Relaxed structures from a DFT study of the solute Mg on the (111) surface of Cu (Fm-3m); unreconstructed, with the A step (close-packed, with a square microfacet), on the vicinal (557) surface with terraces 12.4 Å wide, one Mg per 7.6 Å of step

They can include metastable forms, forms that only their symmetry keeps from distorting, and reference structures, such as a clean host or a free molecule. Many lattices were held, and may come from another functional.

A slab (83 Cu and 1 Mg atoms), relaxed in PBEsol with the first 42 atoms held:
84
Lattice="7.5721 0 0 3.786 12.5568 0 0 0 23.7" pbc="T T F"
Cu 3.155 8.561 5.507
Cu 5.679 8.561 5.507
Cu 8.203 8.561 5.507
Cu 4.417 10.718 5.866
Cu 6.941 10.718 5.866
Cu 9.465 10.718 5.866
Cu 1.893 0.317 6.224
Cu 4.417 0.317 6.224
Cu 6.941 0.317 6.224
Cu 3.155 2.473 6.583
Cu 5.679 2.473 6.583
Cu 8.203 2.473 6.583
Cu 1.893 4.63 6.942
Cu 4.417 4.63 6.942
Cu 6.941 4.63 6.942
Cu 3.155 6.786 7.301
Cu 5.679 6.786 7.301
Cu 8.203 6.786 7.301
Cu 4.417 8.942 7.659
Cu 6.941 8.942 7.659
Cu 9.465 8.942 7.659
Cu 5.679 11.098 8.018
Cu 8.203 11.098 8.018
Cu 10.727 11.098 8.018
Cu 0.631 0.698 8.377
Cu 3.155 0.698 8.377
Cu 5.679 0.698 8.377
Cu 1.893 2.854 8.736
Cu 4.417 2.854 8.736
Cu 6.941 2.854 8.736
Cu 3.155 5.01 9.094
Cu 5.679 5.01 9.094
Cu 8.203 5.01 9.094
Cu 4.417 7.166 9.453
Cu 6.941 7.166 9.453
Cu 9.465 7.166 9.453
Cu 3.155 9.322 9.812
Cu 5.679 9.322 9.812
Cu 8.203 9.322 9.812
Cu 4.417 11.479 10.171
Cu 6.941 11.479 10.171
Cu 9.465 11.479 10.171
Cu 1.894 1.077 10.506
Cu 4.416 1.077 10.506
Cu 6.941 1.074 10.508
Cu 3.155 3.236 10.865
Cu 5.679 3.236 10.863
Cu 8.203 3.236 10.863
Cu 1.894 5.4 11.237
Cu 4.416 5.4 11.237
Cu 6.941 5.399 11.235
Cu 3.155 7.547 11.601
Cu 5.681 7.54 11.596
Cu 8.202 7.54 11.596
Cu 6.941 9.699 11.935
Cu 4.408 9.705 11.973
Cu 9.474 9.705 11.973
Cu 10.727 11.85 12.322
Cu 5.678 11.862 12.296
Cu 8.204 11.862 12.296
Cu 0.632 1.47 12.637
Cu 3.155 1.466 12.642
Cu 5.678 1.47 12.637
Cu 1.893 3.65 12.987
Cu 4.417 3.65 12.987
Cu 6.941 3.642 12.984
Cu 3.155 5.804 13.424
Cu 5.688 5.794 13.422
Cu 8.194 5.794 13.422
Cu 4.439 7.916 13.711
Cu 6.941 7.95 13.724
Cu 9.443 7.916 13.711
Cu 5.71 10.101 14.069
Cu 8.173 10.101 14.069
Cu 6.941 12.248 14.428
Cu 4.443 12.279 14.418
Cu 9.439 12.279 14.418
Mg 3.155 10.01 14.611
Cu 1.901 1.83 14.77
Cu 4.409 1.83 14.77
Cu 6.941 1.815 14.765
Cu 3.155 3.936 15.05
Cu 5.681 3.921 15.047
Cu 8.201 3.921 15.047

A slab (83 Cu and 1 Mg atoms), relaxed in PBEsol with the first 42 atoms held:
84
Lattice="7.5721 0 0 3.786 12.5568 0 0 0 23.7" pbc="T T F"
Cu 3.155 8.561 5.507
Cu 5.679 8.561 5.507
Cu 8.203 8.561 5.507
Cu 4.417 10.718 5.866
Cu 6.941 10.718 5.866
Cu 9.465 10.718 5.866
Cu 1.893 0.317 6.224
Cu 4.417 0.317 6.224
Cu 6.941 0.317 6.224
Cu 3.155 2.473 6.583
Cu 5.679 2.473 6.583
Cu 8.203 2.473 6.583
Cu 1.893 4.63 6.942
Cu 4.417 4.63 6.942
Cu 6.941 4.63 6.942
Cu 3.155 6.786 7.301
Cu 5.679 6.786 7.301
Cu 8.203 6.786 7.301
Cu 4.417 8.942 7.659
Cu 6.941 8.942 7.659
Cu 9.465 8.942 7.659
Cu 5.679 11.098 8.018
Cu 8.203 11.098 8.018
Cu 10.727 11.098 8.018
Cu 0.631 0.698 8.377
Cu 3.155 0.698 8.377
Cu 5.679 0.698 8.377
Cu 1.893 2.854 8.736
Cu 4.417 2.854 8.736
Cu 6.941 2.854 8.736
Cu 3.155 5.01 9.094
Cu 5.679 5.01 9.094
Cu 8.203 5.01 9.094
Cu 4.417 7.166 9.453
Cu 6.941 7.166 9.453
Cu 9.465 7.166 9.453
Cu 3.155 9.322 9.812
Cu 5.679 9.322 9.812
Cu 8.203 9.322 9.812
Cu 4.417 11.479 10.171
Cu 6.941 11.479 10.171
Cu 9.465 11.479 10.171
Cu 1.892 1.078 10.507
Cu 4.417 1.081 10.503
Cu 6.942 1.078 10.507
Cu 3.152 3.241 10.867
Cu 5.682 3.241 10.867
Cu 8.203 3.243 10.877
Cu 4.417 5.4 11.226
Cu 1.887 5.401 11.261
Cu 6.947 5.401 11.261
Cu 3.155 7.547 11.602
Cu 5.679 7.547 11.602
Cu 8.203 7.544 11.623
Cu 6.939 9.725 11.937
Cu 9.467 9.725 11.937
Cu 4.417 9.713 11.952
Cu 5.678 11.874 12.302
Cu 8.203 11.869 12.294
Cu 10.728 11.874 12.302
Cu 0.631 1.464 12.648
Cu 3.164 1.464 12.634
Cu 5.67 1.464 12.634
Cu 1.89 3.625 13.007
Cu 6.944 3.625 13.007
Cu 4.417 3.655 12.986
Cu 3.195 5.832 13.415
Cu 5.64 5.832 13.415
Cu 4.417 7.986 13.74
Cu 6.903 8.038 13.716
Cu 9.503 8.038 13.716
Mg 8.203 5.828 13.857
Cu 3.163 10.125 14.091
Cu 5.671 10.125 14.091
Cu 8.203 10.106 14.08
Cu 4.417 12.221 14.435
Cu 6.955 12.215 14.426
Cu 9.451 12.215 14.426
Cu 1.931 1.729 14.766
Cu 6.903 1.729 14.766
Cu 4.417 1.809 14.763
Cu 3.13 3.92 15.037
Cu 5.704 3.92 15.037
Cu 8.203 3.67 15.171

A slab (83 Cu and 1 Mg atoms), relaxed in PBEsol with the first 42 atoms held:
84
Lattice="7.5721 0 0 3.786 12.5568 0 0 0 23.7" pbc="T T F"
Cu 3.155 8.561 5.507
Cu 5.679 8.561 5.507
Cu 8.203 8.561 5.507
Cu 4.417 10.718 5.866
Cu 6.941 10.718 5.866
Cu 9.465 10.718 5.866
Cu 1.893 0.317 6.224
Cu 4.417 0.317 6.224
Cu 6.941 0.317 6.224
Cu 3.155 2.473 6.583
Cu 5.679 2.473 6.583
Cu 8.203 2.473 6.583
Cu 1.893 4.63 6.942
Cu 4.417 4.63 6.942
Cu 6.941 4.63 6.942
Cu 3.155 6.786 7.301
Cu 5.679 6.786 7.301
Cu 8.203 6.786 7.301
Cu 4.417 8.942 7.659
Cu 6.941 8.942 7.659
Cu 9.465 8.942 7.659
Cu 5.679 11.098 8.018
Cu 8.203 11.098 8.018
Cu 10.727 11.098 8.018
Cu 0.631 0.698 8.377
Cu 3.155 0.698 8.377
Cu 5.679 0.698 8.377
Cu 1.893 2.854 8.736
Cu 4.417 2.854 8.736
Cu 6.941 2.854 8.736
Cu 3.155 5.01 9.094
Cu 5.679 5.01 9.094
Cu 8.203 5.01 9.094
Cu 4.417 7.166 9.453
Cu 6.941 7.166 9.453
Cu 9.465 7.166 9.453
Cu 3.155 9.322 9.812
Cu 5.679 9.322 9.812
Cu 8.203 9.322 9.812
Cu 4.417 11.479 10.171
Cu 6.941 11.479 10.171
Cu 9.465 11.479 10.171
Cu 1.892 1.076 10.508
Cu 4.417 1.078 10.51
Cu 6.942 1.076 10.508
Cu 3.15 3.236 10.859
Cu 5.684 3.236 10.859
Cu 8.203 3.24 10.872
Cu 1.898 5.399 11.235
Cu 4.417 5.406 11.242
Cu 6.936 5.399 11.235
Cu 3.155 7.54 11.612
Cu 5.679 7.54 11.612
Cu 8.203 7.56 11.589
Cu 4.417 9.702 11.953
Cu 6.94 9.708 11.953
Cu 9.466 9.708 11.953
Cu 5.677 11.867 12.301
Cu 8.203 11.869 12.303
Cu 10.729 11.867 12.301
Cu 0.631 1.476 12.647
Cu 3.151 1.471 12.642
Cu 5.683 1.471 12.642
Cu 4.417 3.642 12.951
Cu 1.877 3.659 13.011
Cu 6.957 3.659 13.011
Cu 8.203 5.842 13.366
Cu 3.149 5.799 13.454
Cu 5.685 5.799 13.454
Cu 4.417 7.95 13.735
Cu 6.94 7.956 13.734
Cu 9.466 7.956 13.734
Cu 3.158 10.088 14.084
Cu 5.676 10.088 14.084
Cu 8.203 10.087 14.083
Cu 4.417 12.224 14.428
Cu 6.937 12.209 14.425
Cu 9.469 12.209 14.425
Cu 1.893 1.794 14.765
Cu 4.417 1.751 14.766
Cu 6.941 1.794 14.765
Cu 3.21 3.862 15.028
Cu 5.624 3.862 15.028
Mg 8.203 4.123 15.372

A slab (84 Cu and 1 Mg atoms), relaxed in PBEsol with the first 42 atoms held:
85
Lattice="7.5721 0 0 3.786 12.5568 0 0 0 23.7" pbc="T T F"
Cu 3.155 8.561 5.507
Cu 5.679 8.561 5.507
Cu 8.203 8.561 5.507
Cu 4.417 10.718 5.866
Cu 6.941 10.718 5.866
Cu 9.465 10.718 5.866
Cu 1.893 0.317 6.224
Cu 4.417 0.317 6.224
Cu 6.941 0.317 6.224
Cu 3.155 2.473 6.583
Cu 5.679 2.473 6.583
Cu 8.203 2.473 6.583
Cu 1.893 4.63 6.942
Cu 4.417 4.63 6.942
Cu 6.941 4.63 6.942
Cu 3.155 6.786 7.301
Cu 5.679 6.786 7.301
Cu 8.203 6.786 7.301
Cu 4.417 8.942 7.659
Cu 6.941 8.942 7.659
Cu 9.465 8.942 7.659
Cu 5.679 11.098 8.018
Cu 8.203 11.098 8.018
Cu 10.727 11.098 8.018
Cu 0.631 0.698 8.377
Cu 3.155 0.698 8.377
Cu 5.679 0.698 8.377
Cu 1.893 2.854 8.736
Cu 4.417 2.854 8.736
Cu 6.941 2.854 8.736
Cu 3.155 5.01 9.094
Cu 5.679 5.01 9.094
Cu 8.203 5.01 9.094
Cu 4.417 7.166 9.453
Cu 6.941 7.166 9.453
Cu 9.465 7.166 9.453
Cu 3.155 9.322 9.812
Cu 5.679 9.322 9.812
Cu 8.203 9.322 9.812
Cu 4.417 11.479 10.171
Cu 6.941 11.479 10.171
Cu 9.465 11.479 10.171
Cu 1.892 1.076 10.512
Cu 4.418 1.076 10.512
Cu 6.941 1.078 10.512
Cu 3.155 3.235 10.863
Cu 5.676 3.238 10.861
Cu 8.206 3.238 10.861
Cu 1.898 5.401 11.237
Cu 4.412 5.401 11.237
Cu 6.941 5.404 11.244
Cu 3.155 7.546 11.629
Cu 5.677 7.551 11.596
Cu 8.205 7.551 11.596
Cu 6.941 9.712 11.947
Cu 4.419 9.699 11.963
Cu 9.463 9.699 11.963
Cu 5.678 11.863 12.305
Cu 8.204 11.863 12.305
Cu 10.727 11.862 12.302
Cu 0.632 1.466 12.647
Cu 3.155 1.465 12.644
Cu 5.678 1.466 12.647
Cu 1.892 3.643 12.991
Cu 4.418 3.643 12.991
Cu 6.941 3.635 12.976
Cu 3.155 5.809 13.441
Cu 5.651 5.811 13.405
Cu 8.231 5.811 13.405
Cu 6.941 7.982 13.721
Cu 4.427 7.956 13.768
Cu 9.455 7.956 13.768
Cu 3.155 10.094 14.09
Cu 5.681 10.098 14.095
Cu 8.201 10.098 14.095
Cu 4.418 12.226 14.43
Cu 6.941 12.23 14.431
Cu 9.464 12.226 14.43
Cu 1.891 1.803 14.769
Cu 4.419 1.803 14.769
Cu 6.941 1.798 14.767
Cu 3.155 3.909 15.055
Cu 5.687 3.917 15.072
Cu 8.195 3.917 15.072
Mg 6.941 6.244 15.622

A slab (84 Cu and 1 Mg atoms), relaxed in PBEsol with the first 42 atoms held:
85
Lattice="7.5721 0 0 3.786 12.5568 0 0 0 23.7" pbc="T T F"
Cu 3.155 8.561 5.507
Cu 5.679 8.561 5.507
Cu 8.203 8.561 5.507
Cu 4.417 10.718 5.866
Cu 6.941 10.718 5.866
Cu 9.465 10.718 5.866
Cu 1.893 0.317 6.224
Cu 4.417 0.317 6.224
Cu 6.941 0.317 6.224
Cu 3.155 2.473 6.583
Cu 5.679 2.473 6.583
Cu 8.203 2.473 6.583
Cu 1.893 4.63 6.942
Cu 4.417 4.63 6.942
Cu 6.941 4.63 6.942
Cu 3.155 6.786 7.301
Cu 5.679 6.786 7.301
Cu 8.203 6.786 7.301
Cu 4.417 8.942 7.659
Cu 6.941 8.942 7.659
Cu 9.465 8.942 7.659
Cu 5.679 11.098 8.018
Cu 8.203 11.098 8.018
Cu 10.727 11.098 8.018
Cu 0.631 0.698 8.377
Cu 3.155 0.698 8.377
Cu 5.679 0.698 8.377
Cu 1.893 2.854 8.736
Cu 4.417 2.854 8.736
Cu 6.941 2.854 8.736
Cu 3.155 5.01 9.094
Cu 5.679 5.01 9.094
Cu 8.203 5.01 9.094
Cu 4.417 7.166 9.453
Cu 6.941 7.166 9.453
Cu 9.465 7.166 9.453
Cu 3.155 9.322 9.812
Cu 5.679 9.322 9.812
Cu 8.203 9.322 9.812
Cu 4.417 11.479 10.171
Cu 6.941 11.479 10.171
Cu 9.465 11.479 10.171
Cu 1.894 1.079 10.507
Cu 4.417 1.07 10.52
Cu 6.94 1.079 10.507
Cu 3.156 3.234 10.867
Cu 5.678 3.234 10.867
Cu 8.203 3.241 10.864
Cu 1.896 5.404 11.241
Cu 4.417 5.405 11.241
Cu 6.938 5.404 11.241
Cu 3.159 7.548 11.622
Cu 5.675 7.548 11.622
Cu 8.203 7.54 11.611
Cu 4.417 9.71 11.933
Cu 6.947 9.704 11.944
Cu 9.459 9.704 11.944
Cu 5.682 11.871 12.287
Cu 8.203 11.859 12.331
Cu 10.724 11.871 12.287
Cu 0.631 1.475 12.637
Cu 3.154 1.458 12.656
Cu 5.68 1.458 12.656
Cu 4.417 3.646 12.987
Cu 1.894 3.65 12.987
Cu 6.94 3.65 12.987
Cu 3.158 5.813 13.437
Cu 5.676 5.813 13.437
Cu 8.203 5.808 13.432
Cu 6.943 7.952 13.744
Cu 9.463 7.952 13.744
Cu 4.417 7.968 13.78
Cu 3.132 10.09 14.05
Cu 5.702 10.09 14.05
Cu 8.203 10.085 14.106
Cu 4.417 12.257 14.407
Cu 6.932 12.217 14.471
Cu 9.474 12.217 14.471
Cu 1.893 1.802 14.781
Cu 4.417 1.791 14.775
Cu 6.941 1.802 14.781
Cu 3.157 3.904 15.043
Cu 5.677 3.904 15.043
Cu 8.203 3.908 15.043
Mg 4.417 10.451 16.2

A slab (84 Cu and 1 Mg atoms), relaxed in PBEsol with the first 42 atoms held:
85
Lattice="7.5721 0 0 3.786 12.5568 0 0 0 23.7" pbc="T T F"
Cu 3.155 8.561 5.507
Cu 5.679 8.561 5.507
Cu 8.203 8.561 5.507
Cu 4.417 10.718 5.866
Cu 6.941 10.718 5.866
Cu 9.465 10.718 5.866
Cu 1.893 0.317 6.224
Cu 4.417 0.317 6.224
Cu 6.941 0.317 6.224
Cu 3.155 2.473 6.583
Cu 5.679 2.473 6.583
Cu 8.203 2.473 6.583
Cu 1.893 4.63 6.942
Cu 4.417 4.63 6.942
Cu 6.941 4.63 6.942
Cu 3.155 6.786 7.301
Cu 5.679 6.786 7.301
Cu 8.203 6.786 7.301
Cu 4.417 8.942 7.659
Cu 6.941 8.942 7.659
Cu 9.465 8.942 7.659
Cu 5.679 11.098 8.018
Cu 8.203 11.098 8.018
Cu 10.727 11.098 8.018
Cu 0.631 0.698 8.377
Cu 3.155 0.698 8.377
Cu 5.679 0.698 8.377
Cu 1.893 2.854 8.736
Cu 4.417 2.854 8.736
Cu 6.941 2.854 8.736
Cu 3.155 5.01 9.094
Cu 5.679 5.01 9.094
Cu 8.203 5.01 9.094
Cu 4.417 7.166 9.453
Cu 6.941 7.166 9.453
Cu 9.465 7.166 9.453
Cu 3.155 9.322 9.812
Cu 5.679 9.322 9.812
Cu 8.203 9.322 9.812
Cu 4.417 11.479 10.171
Cu 6.941 11.479 10.171
Cu 9.465 11.479 10.171
Cu 1.893 1.074 10.514
Cu 4.417 1.076 10.512
Cu 6.941 1.076 10.512
Cu 3.154 3.238 10.864
Cu 5.679 3.236 10.865
Cu 8.204 3.238 10.864
Cu 1.893 5.408 11.246
Cu 4.418 5.403 11.242
Cu 6.94 5.403 11.242
Cu 3.162 7.548 11.608
Cu 5.679 7.544 11.63
Cu 8.196 7.548 11.608
Cu 9.465 9.712 11.918
Cu 4.419 9.701 11.951
Cu 6.939 9.701 11.951
Cu 5.679 11.857 12.314
Cu 8.206 11.868 12.304
Cu 10.724 11.868 12.304
Cu 0.631 1.464 12.646
Cu 3.155 1.464 12.646
Cu 5.679 1.461 12.651
Cu 1.893 3.65 12.985
Cu 4.417 3.649 12.985
Cu 6.941 3.649 12.985
Cu 3.159 5.807 13.44
Cu 5.679 5.814 13.438
Cu 8.199 5.807 13.44
Cu 9.465 7.942 13.704
Cu 4.408 7.961 13.777
Cu 6.95 7.961 13.777
Cu 3.176 10.11 14.061
Cu 5.679 10.094 14.106
Cu 8.182 10.11 14.061
Cu 4.418 12.232 14.442
Cu 6.94 12.232 14.442
Cu 9.465 12.21 14.469
Cu 1.893 1.798 14.769
Cu 4.419 1.794 14.771
Cu 6.939 1.794 14.771
Cu 3.156 3.9 15.043
Cu 5.679 3.904 15.04
Cu 8.202 3.9 15.043
Mg 9.465 9.066 15.982
